Calculated properties

tetragonal ordered In$_{0.5}$Al$_{0.5}$P (100) [P$\bar{4}$m2], top layer AlP, then InP, from the bulk band edges by r²SCAN → electron affinity 3.77 eV
CaGa2As2 [P63/mmc], N on As's site, in the growth that favours it most by r2SCAN with HSE06 band edges (remark: further charges may be stable) → charge-state 0 formation energy (E$_F$ at the VB maximum) 1.60 eV, charge-state -2 formation energy (E$_F$ at the VB maximum) 2.32 eV
triclinic C$_2$H$_7$GdO$_8$S (01$\bar{1}$) [P$\bar{1}$], top layer H (out of HO), then H (out of GdC$_2$H$_2$O$_2$), O, O, H, H, H, GdC$_2$HO$_2$ (out of GdC$_2$H$_2$O$_2$), O (out of HO) and O by r2SCAN+rVV10 → computed electronic band gap of the surface 4.63 eV
monoclinic ZrTe$_2$S [P2$_1$/m] by r2SCAN+rVV10 → atomic volume 27.5 Å³ per atom
A-type La$_2$O$_3$, complex of the lanthanum vacancy and lanthanum-site strontium by HSE06 (remark: the host may rearrange around Sr_La–v_La(0)) → net spin moment at charge 0 0 μ_B
orthorhombic Pb$_6$O$_4$(BO$_3$)(NO$_3$) [Pmmn], (010) facet, top layer Pb, then Pb and 2 O, from the bulk band edges by HSE06 → electron affinity 2.05 eV
ThSi2-type YSi2 [I41/amd], dilute In solute by r²SCAN (remark: it replaces Si; with a chemical potential of 0.0 eV for the replaced atom) → solution enthalpy referenced to the pure solute element 0.57 eV
SmCo2In (101) [#51], Co termination above In by r²SCAN → work function φ 4.17 eV
rutile HfO2 [P42/mnm], S on O's site by r2SCAN with HSE06 band edges (remark: further charges may be stable) → zero-phonon line for electron capture in charge state +2 4.20 eV, Franck-Condon shift d$_{FC}$ for capture of an electron by a center of charge +2 2.87 eV, average vibrational quantum for electron capture by a centre of charge +2 48 meV, lower-bound estimate of the Huang–Rhys parameter S for electron trapping in charge state +2 59.7, classical ΔE$_b$ for nonradiative electron capture at charge +2 0.15 eV, luminescence peak if a centre of charge +2 captures an electron radiatively 1.33 eV
Ba$_{0.75}$Sr$_{0.25}$WO$_4$ [I4$_1$/a], random alloy by HSE06 → computed E$_g$ 6.29 eV
3C-SiC [F$\bar{4}$3m], silicon-site nickel by DD-RSH-CAM → zero-phonon line for electron capture in charge state 0 1.49 eV, Franck-Condon shift d$_{FC}$ for capture of an electron by a center of charge 0 0.24 eV, average vibrational quantum for electron capture by a centre of charge 0 75 meV, lower-bound estimate of the Huang–Rhys parameter S for electron trapping in charge state 0 3.2, classical ΔE$_b$ for nonradiative electron capture at charge 0 1.62 eV, luminescence peak if a centre of charge 0 captures an electron radiatively 1.25 eV
cubic MgPd$_2$Cu (111) [Fm$\bar{3}$m], top layer Mg, then Pd by r²SCAN → work function φ 3.27 eV